DFT results

monoclinic Ti4Si3Ge (P2/m, No. 10), V_Ti^{0} (site 1 of 2), 32-atom cell by DFT-PBEsol => density of states N(E) averaged over approximately E_F ± 0.4 eV 0.630 states/eV per atom
AlB2-type YB2 (P6/mmm) by DFT-PBE => density of states N(E) averaged over approximately E_F ± 0.4 eV 0.334 states/eV per atom
TiMoN2 (P-6m2), Sn substituting for Mo, 12.5% Sn by DFT-PBEsol => density of states N(E) averaged over approximately E_F ± 0.4 eV 0.483 states/eV per atom
trigonal Ge3Si2C (P3m1, No. 156), O_i^{0}, 24-atom cell by LAK => density of states N(E) averaged over approximately E_F ± 0.4 eV 0.072 states/eV per atom
L12 Cu3Pt, V_Pt^{0}, 32-atom cell by DFT-PBEsol => density of states N(E) averaged over approximately E_F ± 0.4 eV 0.401 states/eV per atom
HfZrSe2Te2 (P-3m1), In substituting for Hf, 1 in 4 by vdW-DF => density of states N(E) averaged over approximately E_F ± 0.4 eV 0.263 states/eV per atom
ThRh2Si2 (I4/mmm), Al substituting for Si, 1 in 10 by DFT-r2SCAN => density of states N(E) averaged over approximately E_F ± 0.4 eV 0.504 states/eV per atom
trigonal InBNSb (P3m1, No. 156), Sn_Sb, under -1.2% of biaxial strain in the (0001) plane (on the ordered crystal's own axes), 1 in 9 by DFT-PBEsol => density of states N(E) averaged over approximately E_F ± 0.4 eV 0.154 states/eV per atom
monoclinic SnPt2Se6 (C2/m, No. 12), Br_Se (next to 3 Pt), 1 in 18 by PBE+D3(BJ) (remark: doubtful) => density of states N(E) averaged over approximately E_F ± 0.4 eV 0.188 states/eV per atom
monoclinic Hf2Ti4C3N3 (C2, No. 5), B_N (site 2 of 3), 1 in 9 by DFT-PBE => density of states N(E) averaged over approximately E_F ± 0.4 eV 0.290 states/eV per atom
NaPt3B (P6/mmm), Se substituting for B, 25% Se by LAK => density of states N(E) averaged over approximately E_F ± 0.4 eV 0.313 states/eV per atom
rhombohedral WMoB4 (R3m, No. 160) by DFT-r2SCAN => density of states N(E) averaged over approximately E_F ± 0.4 eV 0.265 states/eV per atom